Computed values

When interstitial F in amorphous InGaZnO4 of low density (4.75 g/cm³) (at a site where it rests at charge -1 as a fluoride ion, with F bonded to In at 2.17 Å, In at 2.25 Å, Fermi level at the conduction band minimum, against ½F2) is calculated with HSE06 hybrid DFT (remark: a learned potential made the glass; not checked against measurements; one site in one model), the formation energy (charge -1) is -3.27 eV.